Computed values

1. LuCu2Zn2P3 (space group R-3m): r2SCAN meta-GGA cell volume per atom 16.4 Å3/atom
2. LuGa3 (space group P6_3/mmc), (0001) slab: r2SCAN meta-GGA work function φ 4.29 eV
3. YbLu3AlSiO9 (space group P2_1/c): r2SCAN meta-GGA E_form -3.55 eV/atom
4. Bi3PTe2Br2 (space group R3m), (11-20) surface: r²SCAN+rVV10 surface energy 0.54 J/m2